NbNiSi in I4/mmm | MS2 (remark: doubtful: it includes the strain energy of another functional's geometry) | formation energy from the elements -0.63 eV/atom